## gas-phase oxidative addition Rh(C₂H₄)₂(acac) + CH₄ → RhH(C₂H₄)₂(acac)(CH₃), acac: acetylacetonate
ωB97X-D3(BJ) results
remark: a species has a lower, rearranged form
Hirshfeld partial charge on Rh in the reaction product: 0.41 e